Calculated properties

## tetragonal CrMn2Ni in P4/mmm, W replacing Cr (W_Cr), sublattice concentration 1/8
GGA-PBEsol results
remark: doubtful
a: 2.908 angstrom
c-axis length: 5.431 angstrom
mean dopant-site bond length (CN = 14): 2.653 angstrom
relative change in volume per atom: 1.243 %